Calculated properties

added carbon atom in amorphous W$_{2}$C, single-cell result, most stable binding site, local environment W 2.03, 2.07, 2.09, 2.12, 2.18 Å, without zero-point energy
functional: PBEsol on rescaled r2SCAN geometries
remark: not checked against measurements; a learned potential made the glass
solution energy at the most stable site (per atom, from diamond): -0.37 eV

an extra O atom in amorphous Ti38B25N37, in one cell, at the most stable site, with nearby atoms Ti 1.98, Ti 2.00, Ti 2.04, Ti 2.15 Å away, without zero-point energy
functional: DFT (r2SCAN)
remark: not checked against measurements; a site's energy may be too low, if the glass itself settled; a most stable site has a host atom moved to another place, and a lower one may have been missed; a learned potential made the glass
solution energy at the most stable site (per atom, from triplet O2 gas): -4.48 eV

added chlorine atom in amorphous TaC, averaged over structural models, ZPE neglected
functional: PBEsol on rescaled r2SCAN geometries
remark: not checked against measurements; the glass itself settled at a site, which makes this unsure; a cell of the glass isn't fully settled; a most stable site has a host atom moved to another place, and a lower one may have been missed; a site's energy may be too low, if the glass itself settled; a learned potential made the glass
solution energy at the most stable site (per atom, from Cl2 gas): -0.79 eV

added carbon atom in amorphous TaC, single-cell result, most stable binding site, local environment Ta 2.12, 2.16, 2.27, 2.29, 2.34 Å, without zero-point energy
functional: PBEsol on rescaled r2SCAN geometries
remark: not checked against measurements; a learned potential made the glass
solution energy at the most stable site (per atom, from diamond): -0.11 eV

added oxygen atom in amorphous Ru$_{80}$P$_{20}$, one cell, most stable site, distances to neighboring Ru atoms 1.99, 2.02, 2.03 and 2.08 Å, without ZPE correction
functional: RPBE on rescaled r2SCAN geometries
remark: not checked against measurements; a learned potential made the glass
solution energy at the most stable site (per atom, from triplet O2 gas): -0.34 eV

added oxygen atom in amorphous Zr$_{41}$Si$_{11}$N$_{48}$, averaged over structural models, ZPE neglected
functional: RPBE on rescaled r2SCAN geometries
remark: not checked against measurements; a most stable site has a host atom moved to another place, and a lower one may have been missed; the glass itself settled at a site, which makes this unsure; a site's energy may be too low, if the glass itself settled; a learned potential made the glass
solution energy at the most stable site (per atom, from triplet O2 gas): -4.48 eV

added chlorine atom in amorphous Ta$_{50}$Si$_{20}$N$_{30}$, averaged over structural models, ZPE neglected
functional: DFT (r2SCAN)
remark: not checked against measurements; a site's energy may be too low, if the glass itself settled; a most stable site has a host atom moved to another place, and a lower one may have been missed; the glass itself settled at a site, which makes this unsure; a learned potential made the glass
solution energy at the most stable site (per atom, from Cl2 gas): -0.18 eV

an extra Cl atom in amorphous Ru80P20, in one cell, at the most stable site, with nearby atoms Ru 2.34, Ru 2.37, Ru 2.40, Ru 2.54, Ru 2.62, Ru 2.98 Å away, without zero-point energy
functional: PBEsol on rescaled r2SCAN geometries
remark: not checked against measurements; a site's energy may be too low, if the glass itself settled; a most stable site has a host atom moved to another place, and a lower one may have been missed; a learned potential made the glass
solution energy at the most stable site (per atom, from Cl2 gas): 1.23 eV

added boron atom in amorphous Ta$_{2}$N, in one cell, at the most stable site, with nearby atoms Ta 2.30, Ta 2.33, Ta 2.40, Ta 2.42, Ta 2.43, Ta 2.44, Ta 2.56, Ta 2.62 Å away, without zero-point energy
functional: RPBE on rescaled r2SCAN geometries
remark: not checked against measurements; a site's energy may be too low, if the glass itself settled; a most stable site has a host atom moved to another place, and a lower one may have been missed; a learned potential made the glass
solution energy at the most stable site (per atom, from α-rhombohedral B): -1.81 eV

added carbon atom in amorphous Ta$_{4}$N$_{5}$, single-cell result, most stable binding site, local environment Ta 2.11, 2.19, 2.19, 2.27, 2.27 Å, without zero-point energy
functional: PBEsol on rescaled r2SCAN geometries
remark: not checked against measurements; a most stable site has a host atom moved to another place, and a lower one may have been missed; a learned potential made the glass
solution energy at the most stable site (per atom, from diamond): -0.29 eV

added oxygen atom in amorphous Ti$_{42}$C$_{17}$N$_{41}$, one cell, most stable site, distances to neighboring Ti atoms 1.87, 1.99, 2.01 and 2.25 Å, without ZPE correction
functional: RPBE on rescaled r2SCAN geometries
remark: not checked against measurements; a learned potential made the glass
solution energy at the most stable site (per atom, from triplet O2 gas): -3.10 eV

added helium atom in amorphous Ti$_{35}$Al$_{15}$N$_{50}$, in one cell, at the most stable site, with nearby atoms Al 2.43, Al 2.53, N 2.63, Ti 2.70, N 2.72, Al 2.73, N 2.75, Ti 3.40 Å away, without zero-point energy
functional: PBEsol on rescaled r2SCAN geometries
remark: not checked against measurements; the glass itself settled at a site, which makes this unsure; a most stable site has a host atom moved to another place, and a lower one may have been missed; a learned potential made the glass
solution energy at the most stable site (per atom, from He gas): 0.38 eV

added fluorine atom in amorphous W$_{2}$C, single periodic cell, energetically preferred site, surrounded by W at 2.01 Å, W at 2.16 Å, C at 2.45 Å, static energies without ZPE
functional: RPBE on rescaled r2SCAN geometries
remark: not checked against measurements; a most stable site has a host atom moved to another place, and a lower one may have been missed; a learned potential made the glass
solution energy at the most stable site (per atom, from F2 gas): -1.52 eV

an extra He atom in amorphous WN, in one cell, at the most stable site, with nearby atoms N 2.33, N 2.40, N 2.44, W 2.45, N 2.48, N 2.60, N 2.63, N 2.64, W 2.93, W 2.98, W 3.07, W 3.07, W 3.12 Å away, without zero-point energy
functional: DFT (r2SCAN)
remark: not checked against measurements; a learned potential made the glass
solution energy at the most stable site (per atom, from He gas): 0.55 eV

added bromine atom in amorphous TaN, averaged over structural models, ZPE neglected
functional: DFT (r2SCAN)
remark: not checked against measurements; a site's energy may be too low, if the glass itself settled; a most stable site has a host atom moved to another place, and a lower one may have been missed; a cell of the glass isn't fully settled; a learned potential made the glass
solution energy at the most stable site (per atom, from Br2 gas): 0.20 eV

added fluorine atom in amorphous Ru$_{80}$P$_{20}$, one cell, most stable site, distances to neighboring Ru atoms 2.06, 2.11, 2.51 and 2.61 Å, without ZPE correction
functional: DFT (r2SCAN)
remark: not checked against measurements; a learned potential made the glass
solution energy at the most stable site (per atom, from F2 gas): -1.19 eV

added fluorine atom in amorphous W$_{36}$Si$_{14}$N$_{50}$, in one cell, at the most stable site, with nearby atoms Si 1.64, W 2.22, N 2.58 Å away, without zero-point energy
functional: RPBE on rescaled r2SCAN geometries
remark: not checked against measurements; the glass itself settled at a site, which makes this unsure; a most stable site has a host atom moved to another place, and a lower one may have been missed; a learned potential made the glass
solution energy at the most stable site (per atom, from F2 gas): -3.65 eV

added carbon atom in amorphous W$_{64}$B$_{20}$N$_{16}$, in one cell, at the most stable site, with nearby atoms B 1.63, W 2.22, W 2.23, W 2.28, W 2.32, W 2.33, W 2.33 Å away, without zero-point energy
functional: DFT (r2SCAN)
remark: not checked against measurements; a site's energy may be too low, if the glass itself settled; a most stable site has a host atom moved to another place, and a lower one may have been missed; a learned potential made the glass
solution energy at the most stable site (per atom, from diamond): -0.37 eV

added helium atom in amorphous Ta$_{2}$N, in one cell, at the most stable site, with nearby atoms N 2.24, Ta 2.25, N 2.42, N 2.45, N 2.50, Ta 2.81 Å away, without zero-point energy
functional: RPBE on rescaled r2SCAN geometries
remark: not checked against measurements; a cell of the glass isn't fully settled; a learned potential made the glass
solution energy at the most stable site (per atom, from He gas): 1.31 eV

added carbon atom in amorphous Ta$_{4}$N, in a single cell, at the most stable site, nearest Ta atoms at 2.12, 2.14, 2.31, 2.32, 2.32, 2.52 Å, bare DFT energy without ZPE
functional: PBEsol on rescaled r2SCAN geometries
remark: not checked against measurements; a learned potential made the glass
solution energy at the most stable site (per atom, from diamond): -1.61 eV

added helium atom in amorphous TiN, averaged over structural models, ZPE neglected
functional: DFT (r2SCAN)
remark: not checked against measurements; a learned potential made the glass
solution energy at the most stable site (per atom, from He gas): 0.89 eV

an extra C atom in amorphous WN, in one cell, at the most stable site, with nearby atoms W 2.01, W 2.01, W 2.22, W 2.22, W 2.31 Å away, without zero-point energy
functional: PBEsol on rescaled r2SCAN geometries
remark: not checked against measurements; a most stable site has a host atom moved to another place, and a lower one may have been missed; a learned potential made the glass
solution energy at the most stable site (per atom, from diamond): 0.33 eV

an extra N atom in amorphous TaC, in one cell, at the most stable site, with nearby atoms Ta 2.09, Ta 2.10, Ta 2.21, Ta 2.23, Ta 2.45 Å away, without zero-point energy
functional: PBEsol on rescaled r2SCAN geometries
remark: not checked against measurements; the glass itself settled at a site, which makes this unsure; a cell of the glass isn't fully settled; a most stable site has a host atom moved to another place, and a lower one may have been missed; a learned potential made the glass
solution energy at the most stable site (per atom, from N2 gas): -2.51 eV

added oxygen atom in amorphous Ti$_{47}$N$_{33}$O$_{20}$, one cell, most stable site, distances to neighboring Ti atoms 1.88, 1.92, 2.02 and 2.09 Å, without ZPE correction
functional: RPBE on rescaled r2SCAN geometries
remark: not checked against measurements; a learned potential made the glass
solution energy at the most stable site (per atom, from triplet O2 gas): -4.15 eV

added boron atom in amorphous Ti$_{35}$Si$_{22}$N$_{43}$, in one cell, at the most stable site, with nearby atoms Si 1.96, Si 1.99, Si 2.01, Si 2.28, Ti 2.45, Ti 2.73, Ti 2.78 Å away, without zero-point energy
functional: RPBE on rescaled r2SCAN geometries
remark: not checked against measurements; a learned potential made the glass
solution energy at the most stable site (per atom, from α-rhombohedral B): -0.39 eV